First-principles data

We ran r²SCAN+rVV10 with HSE06 band edges on a Si dopant on an Al site in tetragonal Al₂TeSe₂ in I4₁md (remark: further charges may be stable) and found that its PL FWHM (300 K, hole capture, initial charge -1) is 0.54 eV.